Formula & Space group & Method & Result \\
\hline
SnSbS2Cl & P21/m & r2SCAN+rVV10 & hole effective mass along [010] 0.18 m_0; m$_h$ at 15° to [001] 1.8 m_0; hole effective mass at 15° from the normal to the bc plane 4.2 m_0 \\
LiBaLaTe3 & Cmcm & r2SCAN+rVV10 & hole effective mass along [010] 0.77 m_0; hole effective mass along the a axis 1.1 m_0; hole effective mass along [001] 1.2 m_0 \\
trigonal Fr$_3$NdSb$_2$O$_6$ & P-3m1, no. 164 & r2SCAN meta-GGA & m$_h$* (ab plane) 1.2 m_0; hole effective mass along [001] 2.3 m_0 \\
monoclinic Rb$_2$Cd$_2$SeS$_2$ & C2/m, no. 12 & r2SCAN+rVV10 & hole effective mass along [010] 0.44 m_0; m$_h$ at 3° to [100] 6.8 m_0; m$_h$* (3° from c*) 49 m_0 \\
Mg4NiO5 & C2/m & r2SCAN+U & hole effective mass along [010] 1.4 m_0; m$_h$* (10° from c*) 2.5 m_0; m$_h$ at 10° to [100] 4.2 m_0 \\
triclinic EuVO$_2$(SeO$_3$)$_2$ & P-1, no. 2 & r2SCAN meta-GGA & hole effective mass at 2° from the normal to the bc plane 4.6 m_0; hole effective mass m$_h$* at 2° from [010] 14 m_0; m$_h$* (3° from c*) 26 m_0 \\
monoclinic RbZn$_2$P$_3$O$_{10}$ & C2/c, no. 15 & r2SCAN meta-GGA & m$_h$ at 5° to [001] 17 m_0 \\
trigonal RbNaPbCl$_6$ & P312, no. 149 & r2SCAN+rVV10 & m$_h$* (ab plane) 41 m_0; hole effective mass along [001] 12 m_0 \\
triclinic AcNiPuS$_4$ & P-1, no. 2 & r2SCAN meta-GGA & hole mass 6° off [011] 0.57 m_0; hole mass 20° off [01−1] 0.88 m_0 \\
tetragonal Rb$_2$ZnCl$_2$F$_2$ & I4/mmm, no. 139 & r2SCAN meta-GGA & m$_h$* (ab plane) 2.9 m_0; hole effective mass along [001] 39 m_0 \\
K2S3O6 & Pnma & r2SCAN meta-GGA & hole effective mass along [010] 2.2 m_0; hole effective mass along [001] 27 m_0 \\
tetragonal Fr$_2$RbTaTe$_4$ & I-42m, no. 121 & r2SCAN+rVV10 & m$_h$* (ab plane) 1.2 m_0; hole effective mass along [001] 1.5 m_0 \\
AgSeF5 & Cc & r2SCAN meta-GGA & m$_h$* (6° from c*) 5.5 m_0; m$_h$ at 6° to [100] 15 m_0 \\
Cd2GeSe4 & I-42m & r2SCAN+rVV10 & m$_h$* (ab plane) 1.4 m_0; hole effective mass along [001] 0.77 m_0 \\
monoclinic Y$_2$Te$_4$O$_{11}$ & C2/c, no. 15 & r2SCAN meta-GGA & m$_h$ at 5° to [001] 1.1 m_0; hole effective mass along [010] 5.7 m_0; hole effective mass at 5° from the normal to the bc plane 6.8 m_0 \\
Gd4GaSbS9 & Aea2 & r2SCAN meta-GGA & hole effective mass along the a axis 2.2 m_0; hole effective mass along [010] 3.0 m_0; hole effective mass along [001] 8.2 m_0 \\